DFT results

Na on an interstitial site at the Shockley partial with a 90° angle between Burgers vector and dislocation line in Si [Fd-3m, No. 227] (Burgers vector 1/6⟨112⟩, line along ⟨110⟩, glide plane (111), core structure: glide set, with the single-period reconstruction, one defect per 15.4 Å of line) was studied in HSE06 on r²SCAN geometries (remark: the same calculation in r2SCAN missed its lab check; the clean core has a lower form, which was corrected for), where its E_b to the dislocation (E_b > 0 attractive), E_F − E_VBM = 0.1 eV equals 1.31 eV and its E_b to the dislocation (E_b > 0 attractive), E_F − E_VBM = 0.98 eV equals 1.31 eV.
Within dielectric-dependent r²SCAN hybrid on r²SCAN geometries, Si-site In at an a-type TED in SiC [P63mc, No. 186] (4H polytype, Burgers vector 1/3⟨11-20⟩, line along [0001], glide plane (1-100), lowest core structure found, one defect per 10.1 Å of line) (remark: the same calculation in r2SCAN missed its lab check in Si; may not be converged with the cell's size; a better reconstructed core would probably bind less) is found to have a binding energy to the dislocation in charge state -1 (positive = attractive) of 3.05 eV.